Calculations on the elementary step Al(CH₃)₂* + CuCl* → Al(CH₃)₂Cl* + Cu* on Al-terminated θ-CuAl₂(001) with optB88-vdW//rev-vdW-DF2 (remark: this method puts whole depositions too far uphill; the surface itself rearranges) yield a ΔE of reaction with adsorbates at infinite separation of -0.44 eV.
Calculations on the surface reaction of acac ligands with adsorbed NH₃ to adsorbed Hacac and NH₂ on Rh(211) (Hacac: acetylacetone (enol), acac: acetylacetonate) with optB88-vdW//rev-vdW-DF2 (remark: not checked against measurements) yield a ΔE of reaction with adsorbates at infinite separation of -0.04 eV.
Calculations on the reaction NH2* → NH* + H* on Al-terminated RuAl(100) with RPBE//rev-vdW-DF2 (remark: not checked against measurements) yield a ΔE of reaction with adsorbates at infinite separation of 0.77 eV.
Calculations on the dissociation AlI* → Al* + I* on Al/Rh-terminated RhAl(110) with RPBE//rev-vdW-DF2 (remark: this method puts whole depositions too far uphill) yield a ΔE of reaction with adsorbates at infinite separation of 0.42 eV.
With RPBE//r2SCAN+rVV10, we obtain for the reaction CBr4(g) → CBr3* + Br* (dissociative adsorption) at the two atoms of one dimer (bare As and bare As) on bare (001) face of GaAs with the β-type centered (4×4) reconstruction (site: central dimer of a block, cell area: 1.28 nm²) (remark: not checked against measurements) an overall reaction energy, from the separated reactants to the product of 0.76 eV.
With HSE06-D3(BJ)//r2SCAN+rVV10, we obtain for the reaction PH2(tBu) → C4H10P* + H* (by P-H scission, with the H going to the surface's O, opening one of the surface's Si-O bonds; PH2(tBu) = (tert-butyl)phosphine) on amorphous SiO₂ after drying, with exposed, strained Si and a free OH coverage of 1.4 per nm² (in-plane cell area 1.45 nm²) (remark: not checked against measurements; one patch of a glass that a learned potential made; the slab has a lower form) a reaction energy before product desorption, relative to the separated reactants of -1.55 eV.
With RPBE//r2SCAN+rVV10, we obtain for the etch step HF(g) → F (on 1 Hf) + H (on 1 O) (HF splitting its H-F bond, starting over Hf and O) on hydroxylated monoclinic HfO₂ (001) slab, 7.6 bridging OH per nm² (1.06 nm² slab cell) (remark: not checked against measurements) a reaction energy ΔEr from the isolated reactants to the product of -0.93 eV.
Calculations on surface decomposition of AlClI₂* to AlI₂* + Cl* on the Al termination of Al₃Ta(110) with rev-vdW-DF2 (remark: this method puts whole depositions too far uphill) yield a ΔE of reaction with adsorbates at infinite separation of 0.41 eV.
With r2SCAN+rVV10//rev-vdW-DF2, we obtain for the reaction Al(CH3)2ClF* → Al(CH3)2Cl* + F* on Al-terminated Al3Ti(110) (remark: this method puts whole depositions too far uphill; an adsorbate has partly split) a ΔE of reaction with adsorbates at infinite separation of 0.62 eV.
Calculations on the reaction Co(CH₂CHCH₂)(CO)₃* + H* → Co(CO)₃* + CH₃CHCH₂* on the Al/Co-terminated CoAl(110) surface with RPBE//rev-vdW-DF2 (remark: this method puts whole depositions too far uphill) yield a ΔE of reaction with adsorbates at infinite separation of -2.39 eV.
With rev-vdW-DF2//r2SCAN+rVV10, we obtain for the reaction Ge2H5* → GeH2* + GeH3* (decomposition of an adsorbed fragment; the group's GeH3 moves to a surface Si atom that is two bonds from its site, and its Ge atom bonds to a surface Si atom that is three or more bonds from its site) at the two atoms of one dimer (Si-Ge2H5 and Si-H) on otherwise bare Si(001)-(2×1) (in-plane supercell area 2.36 nm²) (remark: not checked against measurements; other bonds change too; the surface rearranged as it relaxed) an energy change of the reaction of -0.24 eV.
With optB88-vdW//rev-vdW-DF2, we obtain for the reaction TiBr4* + SiH3* → TiBr3* + SiH3Br* on Si-terminated C49-TiSi2(021) (axes a < c < b) (remark: this method puts whole depositions too far uphill; the surface itself rearranges) a ΔE of reaction with adsorbates at infinite separation of 0.01 eV.
With RPBE//rev-vdW-DF2, we obtain for the decomposition of surface-bound CHCH₂CH₂C to surface-bound CCH₂CH₂C and hydrogen adatom on Ir(211) (remark: not checked against measurements) a ΔE of reaction with adsorbates at infinite separation of -0.42 eV.
Calculations on the etch step (*N)SiF3 + *Si-F → *N-*Si + SiF4(g), where the two that stay were already bonded before the step (SiF4 leaving, with a neighbour's F; once the site has reacted with 2 HF) on Si₃N₄(0001) (beta phase) with surface concentrations of 6.0 × 10¹⁴ F/cm² and 6.0 × 10¹⁴ NH/cm² (1.50 nm² slab cell) with r2SCAN+rVV10 (remark: not checked against measurements; the product is barely a minimum) yield a reaction energy to the adsorbed products, before desorption of 2.73 eV.
With rev-vdW-DF2, we obtain for the dissociation of SiIOCH(CH₂N(CH₃)₂)(CH₃)* into SiOCH(CH₂N(CH₃)₂)(CH₃)* and I* on Si-terminated NiSi₂(111) (remark: not checked against measurements) a ΔE of reaction with adsorbates at infinite separation of -0.17 eV.
Calculations on the reaction Hf(NMe2)3* → Hf(NMe2)2* + NMe2* (further dissociation; following Hf(NMe2)4 → Hf(NMe2)3* + NMe2*; the grafted Hf is bonded to three Ge of the surface) on clean Ge(100)-p(2×2) with buckled dimers (in-plane supercell area 1.28 nm²) with HSE06-D3(BJ)//r2SCAN+rVV10 (remark: not checked against measurements) yield an energy change of the reaction of 2.13 eV and a ΔEr (product at best site found) of 1.33 eV.